First-principles data

compound & space group & functional & result \\
\hline
Tl$_{2}$SnSe$_{3}$ & P$\bar{1}$ & DFT (PBEsol) & hole conductivity effective mass (directional harmonic mean) 0.322 m_0 \\
Co$_{2}$Ga$_{2}$Sn & P$\bar{3}$m1 & hybrid DFT (HSE06) & softest optical mode frequency at q = 0 (negative if unstable) 121.3 cm^-1 \\